Computed values

At the LAK level, scandium oxysulphide in P-3m1 shows a computed E<sub>g</sub>,dir − E<sub>g</sub> (LAK) of 0.92 eV.